Simulation summary

211 MAX phase Zr2AlC, Al_Zr^{0} defect, 32-atom cell
functional: DFT (PBEsol)
mean outward shift of the defect site's first shell of neighbours: 0.002 Å
largest shift of a host atom: 0.136 Å

Al3GaP4 in P-43m, No. 215
functional: DFT (PBE)
density: 2.728 g/cm³
mean distance to the nearest neighbour: 2.384 Å
lattice constant a: 5.508 Å
mean distance from Al to its 4 nearest neighbours: 2.383 Å
mean distance from Ga to its 4 nearest neighbours: 2.391 Å

Ta4NbVC2N4 in P3m1, No. 156
functional: MACE-MPA-0 (machine-learned potential)
formation energy: -0.75 eV per atom

TiSiO4 in Cmmm, (100) surface, 15.7 Å film
functional: DFT (PBE)
ionization potential: 7.48 eV

perovskite BaZrS3 (100) surface in Pnma, No. 62, 10.8 Å film
functional: AM05
remark: doubtful: it includes the strain energy of another functional's geometry
surface energy: 0.55 J/m²

fluorite-type PtAl2 (111) surface, 6.8 Å film
functional: DFT (PBEsol)
mean distance to the nearest neighbour: 2.493 Å
distance between the film's outermost nuclei: 4.555 Å
shortest distance between two atoms: 2.486 Å

CoNiSi2 (001) surface in P2_1, No. 4, 13.3 Å film
functional: DFT (PBEsol)
density of states within about 0.2 eV of the Fermi level: 0.476 states/eV per atom

Si9Ge3N16 in P1
functional: PET-OMat-S (machine-learned potential)
transverse speed of sound in a polycrystal: 5.680 km/s
elastic Debye temperature: 840.3 K

K5Sr2Sb3 in I4/mmm
functional: r2SCAN meta-GGA
mean electron effective mass: 0.20 electron masses

B2 PdAl in Pm-3m, neutral Pd vacancy, 32-atom cell
functional: DFT (PBE)
mean outward shift of the defect site's first shell of neighbours: -0.066 Å
largest shift of a host atom: 0.066 Å

MnFeAl2F10 in C2/m, No. 12
functional: r2SCAN+rVV10
formation energy: -3.35 eV per atom

GeBiSbTe4 in R3m, No. 160
functional: LAK
remark: doubtful: the gap is so narrow that the bands may be inverted
hole mass (harmonic mean over directions): 0.131 m_e

Bi4S3Te3 in C2/m, No. 12, two-dimensional crystal, 1 layer
functional: r2SCAN+D4
electron affinity: 4.65 eV

Al3AsSb2 (010) surface in Imm2, No. 44, 19.0 Å film
functional: DFT (PBEsol)
remark: doubtful: it includes the strain energy of another functional's geometry
surface energy: 0.61 J/m²

Pb2MoWO8 in I-4
functional: LAK
formation energy: -2.23 eV per atom

Al3As2P in Cmc2_1, No. 36
functional: DFT (PBE)
mean distance from As to its 4 nearest neighbours: 2.476 Å